{"compound": "high-temperature clinoenstatite (magnesium metasilicate)", "method": "HSE06@PBE", "calculated max. energy gap near E_F [eV]": 6.499, "calculated HOMO-LUMO gap [eV]": 6.499, "lab value": "MgSiO3 (enstatite, Pbca): band gap 8.8 eV (300 K, normal-incidence specular reflectance)"}
{"compound": "GaAlNAs", "space_group": "R3m", "system": "Sn_Al, substitution level 1/7", "method": "DFT (PBE)", "electronic density of states near the Fermi level (within about 0.4 eV) [states/eV per atom]": 0.101}
{"compound": "LiZrTa", "space_group": "P63/mmc", "system": "(10-10) face, t_film = 4.1 Å", "method": "optB88-vdW", "remark": "doubtful: it includes the strain energy of another functional's geometry", "surface formation energy [J/m²]": 1.50}
{"compound": "Be2Zn4Te3Se3", "space_group": "Cm", "method": "PET-OMat-S (machine-learned potential)", "Θ_D (elastic) [K]": 271.4}
{"compound": "HgCdSTe", "space_group": "P3m1", "system": "(11-20) face, t_film = 8.7 Å", "method": "WC", "IP [eV]": 5.30}
{"compound": "WMo3S4Te4", "space_group": "Pm", "system": "neutral V_Mo (site 2 of 3), calculated in a cell of 24 atoms", "method": "rev-vdW-DF2", "mean outward displacement of first-shell atoms from the defect site [Å]": -0.024, "maximum host-atom displacement [Å]": 0.508}
{"compound": "2H-SiC", "space_group": "P63mc", "system": "(10-10) surface, 10.7 Å film, hydrogen-capped", "method": "DFT (PBE)", "electron affinity [eV]": 2.19}
{"compound": "FeCo", "system": "(110)-oriented film, roughly 10 Å in thickness, outermost Co sites occupied by Ru", "method": "WC", "electronic density of states near the Fermi level (within about 0.2 eV) [states/eV per atom]": 1.056, "spin polarization P close to the Fermi level [%]": -12.40, "maximum site-projected spin moment [μB]": 2.743}
{"compound": "ZnSnSb2 (zinc tin antimonide)", "space_group": "P-4m2", "system": "(001) face, t_film = 14.1 Å", "method": "PBE+D3(BJ)", "remark": "doubtful", "electronic density of states near the Fermi level (within about 0.2 eV) [states/eV per atom]": 0.294}
{"compound": "antiperovskite Ca3PbO", "method": "DFT (PBEsol)", "formation energy per atom [eV per atom]": -1.63}
{"compound": "Sn2GeSi3N8", "space_group": "Pm", "system": "neutral V_Sn (site 2 of 2), calculated in a cell of 28 atoms", "method": "r2SCAN0", "remark": "doubtful", "calculated max. energy gap near E_F [eV]": 2.880}
{"compound": "Ge3Si3N8", "space_group": "C2", "system": "Ga_Si (site 2 of 2), substitution level 1/6", "method": "DFT (PBE)", "cell parameter a [Å]": 9.483, "length of lattice vector b [Å]": 6.789, "c lattice constant [Å]": 6.641, "⟨d_NN⟩ (dopant site, 4-fold coordination) [Å]": 1.942, "ΔV_atom/V_atom [%]": 2.228}